DFT results

Compound & Case & Functional & Remark & Result \\
\hline
zinc-blende BP & C$_{B}$ defect, 1E20 defects/cc, defect charge +1, free-carrier scattering off & r2SCAN + T-matrix and Boltzmann transport & this method missed its lab check on dopants that give free carriers & mean phonon-defect scattering rate (1.5 THz) 0.0010 ns⁻¹; mean phonon-defect scattering rate (2 THz) 0.0035 ns⁻¹; mean phonon-defect scattering rate (3 THz) 0.020 ns⁻¹; mean phonon-defect scattering rate (4 THz) 0.078 ns⁻¹; mean phonon-defect scattering rate (6 THz) 0.64 ns⁻¹; mean phonon-defect scattering rate (8 THz) 3.9 ns⁻¹ \\
bare C54 TiSi$_2$(001) surface & reaction Mo(MeCp)(CO)2(NO) → O* + C8H7MoNO2* (Mo(MeCp)(CO)2(NO) = dicarbonyl(methylcyclopentadienyl)(nitrosyl)molybdenum), lateral cell area: 1.57 nm² & RPBE//r2SCAN+rVV10 & r2SCAN+rVV10 missed its lab check on barriers; other bonds change too; the slab has a lower form & transition-state energy (relative to the separated reactants) -1.43 eV \\